Calculated properties

With transition-state theory with Eckart tunneling on ωB97M-V//ωB97X-D3(BJ), we obtain for the protonolysis reaction Al(CH<sub>3</sub>)(NH<sub>2</sub>)Cl(g) + NH<sub>3</sub>(g) → Al(NH<sub>2</sub>)<sub>2</sub>Cl(g) + CH<sub>4</sub>(g) (remark: this method missed its lab check on rates) a log10 of the high-pressure-limit rate constant (cm³ molecule⁻¹ s⁻¹) at 100 °C of -18.2, a log10 of the high-pressure-limit rate constant (cm³ molecule⁻¹ s⁻¹) at 200 °C of -17.3, a log10 of the high-pressure-limit rate constant (cm³ molecule⁻¹ s⁻¹) at 300 °C of -16.5 and a log10 of the high-pressure-limit rate constant (cm³ molecule⁻¹ s⁻¹) at 400 °C of -16.0.

With transition-state theory with Eckart tunneling on r²SCAN-D4//ωB97X-D3(BJ) (ωB97X-V for some structures), we obtain for the gas-phase ligand exchange WBr5 + Al(CH3)3 → W(CH3)Br4 + Al(CH3)2Br (remark: not checked against measurements; part of the path wasn't followed, so the barrier may be higher; overstated, as the saddle lies below the reactants; strong spin-orbit coupling is left out) a log10 of the high-pressure-limit rate constant (cm³ molecule⁻¹ s⁻¹) at 100 °C of -11.0, a log10 of the high-pressure-limit rate constant (cm³ molecule⁻¹ s⁻¹) at 200 °C of -11.9, a log10 of the high-pressure-limit rate constant (cm³ molecule⁻¹ s⁻¹) at 300 °C of -12.5 and a log10 of the high-pressure-limit rate constant (cm³ molecule⁻¹ s⁻¹) at 400 °C of -12.8.

Calculations on the gas-phase protolysis MgCp2 + HI → MgCpI + CpH with transition-state theory with Eckart tunneling on r²SCAN-D4//ωB97X-D3(BJ) (remark: the same calculation in ωB97M-V missed its lab check on rates) yield a log10 of the high-pressure-limit rate constant (cm³ molecule⁻¹ s⁻¹) at 100 °C of -15.5, a log10 of the high-pressure-limit rate constant (cm³ molecule⁻¹ s⁻¹) at 200 °C of -14.9, a log10 of the high-pressure-limit rate constant (cm³ molecule⁻¹ s⁻¹) at 300 °C of -14.5 and a log10 of the high-pressure-limit rate constant (cm³ molecule⁻¹ s⁻¹) at 400 °C of -14.2.

With transition-state theory with Eckart tunneling on PW6B95-D3(BJ)//ωB97X-D3(BJ), we obtain for the gas-phase ligand exchange GeH2(CH3)2 + Al(CH3)3 → GeH(CH3)3 + AlH(CH3)2 (remark: not checked against measurements) a log10 of the high-pressure-limit rate constant (cm³ molecule⁻¹ s⁻¹) at 100 °C of -27.8, a log10 of the high-pressure-limit rate constant (cm³ molecule⁻¹ s⁻¹) at 200 °C of -25.1, a log10 of the high-pressure-limit rate constant (cm³ molecule⁻¹ s⁻¹) at 300 °C of -23.3 and a log10 of the high-pressure-limit rate constant (cm³ molecule⁻¹ s⁻¹) at 400 °C of -22.0.

With transition-state theory with Eckart tunneling on ωB97M-V//ωB97X-D3(BJ), we obtain for the gas-phase silylation Cu(iPr-amd) + SiH2Cl2 → Cu(SiHCl2) + HiPr-amd (HiPr-amd: N,N'-diisopropylacetamidine, iPr-amd: N,N'-diisopropylacetamidinate) (remark: not checked against measurements; overstated, as the saddle lies below the reactants; the pair may be trapped as a complex) a log10 of the high-pressure-limit rate constant (cm³ molecule⁻¹ s⁻¹) at 100 °C of -12.9, a log10 of the high-pressure-limit rate constant (cm³ molecule⁻¹ s⁻¹) at 200 °C of -13.4, a log10 of the high-pressure-limit rate constant (cm³ molecule⁻¹ s⁻¹) at 300 °C of -13.8 and a log10 of the high-pressure-limit rate constant (cm³ molecule⁻¹ s⁻¹) at 400 °C of -13.9.

With transition-state theory with Eckart tunneling on CCSD(T)//ωB97X-D3(BJ), we obtain for the protonolysis reaction SnCl<sub>2</sub>(g) + CH<sub>3</sub>SH(g) → Sn(CH<sub>3</sub>S)Cl(g) + HCl(g) (remark: the same calculation in ωB97M-V missed its lab check on rates; its basis overbinds saddles with such heavy atoms, so the barrier is probably too low) a log10 of the high-pressure-limit rate constant (cm³ molecule⁻¹ s⁻¹) at 100 °C of -16.5, a log10 of the high-pressure-limit rate constant (cm³ molecule⁻¹ s⁻¹) at 200 °C of -16.0, a log10 of the high-pressure-limit rate constant (cm³ molecule⁻¹ s⁻¹) at 300 °C of -15.7 and a log10 of the high-pressure-limit rate constant (cm³ molecule⁻¹ s⁻¹) at 400 °C of -15.5.

With transition-state theory with Eckart tunneling on CCSD(T)//ωB97X-D3(BJ), we obtain for the gas-phase oxidative addition Pt(CH3)2(CO)2 + Si2H6 → Pt(SiH3)2(CH3)2(CO)2 (remark: the same calculation in ωB97M-V missed its lab check on rates; may be far slower at low pressure; its basis overbinds saddles with such heavy atoms, so the barrier is probably too low) a log10 of the high-pressure-limit rate constant (cm³ molecule⁻¹ s⁻¹) at 100 °C of -28.0, a log10 of the high-pressure-limit rate constant (cm³ molecule⁻¹ s⁻¹) at 200 °C of -25.3, a log10 of the high-pressure-limit rate constant (cm³ molecule⁻¹ s⁻¹) at 300 °C of -23.5 and a log10 of the high-pressure-limit rate constant (cm³ molecule⁻¹ s⁻¹) at 400 °C of -22.2.

With transition-state theory with Eckart tunneling on r²SCAN-D4//ωB97X-D3(BJ), we obtain for the vapor-phase oxidative addition (OA) step MoI<sub>4</sub> + N<sub>2</sub>H<sub>4</sub> → Mo(NH<sub>2</sub>)<sub>2</sub>I<sub>4</sub> (remark: the same calculation in ωB97M-V missed its lab check on rates; a lower saddle may exist; needs a change of spin, so may be far slower; may be far slower at low pressure; a path in another spin may be far faster) a log10 k (k in cm³ molecule⁻¹ s⁻¹, 100 °C, triplet path, high-pressure limit) of -18.7, a log10 k (k in cm³ molecule⁻¹ s⁻¹, 200 °C, triplet path, high-pressure limit) of -17.7, a log10 k (k in cm³ molecule⁻¹ s⁻¹, 300 °C, triplet path, high-pressure limit) of -17.1 and a log10 k (k in cm³ molecule⁻¹ s⁻¹, 400 °C, triplet path, high-pressure limit) of -16.5.